First-principles data

| Formula | Functional | Maximum local moment m_max [μB] | μ_0M_s [T] | Absolute value of the spin polarization at EF [%] |
|---|---|---|---|---|
| double perovskite Sr2MgReO6 | r²SCAN | 0.46 | 0.10 | 100 |